Formula, Symmetry, Theory, Shear elastic modulus [GPa], Tensile modulus [GPa]
NiS2O6F2, R-3, r²SCAN+U+rVV10, 21, 48
Sc3Zr2N4, R-3m, DFT-r2SCAN, 91, 232
MoIr3, P63/mmc, DFT-r2SCAN, 203, 514
Ga35RuN36, Cm, DFT-r2SCAN, 95, 245
LiPd3Si2, P21/m, DFT-r2SCAN, 41, 111
Sr16BiSc7W8O48, P-1, r²SCAN+U, 66, 174
Rb2CaCl4, I4/mmm, r²SCAN+rVV10, 10, 26
ZrPd6Bi, P4/mmm, DFT-r2SCAN, 57, 152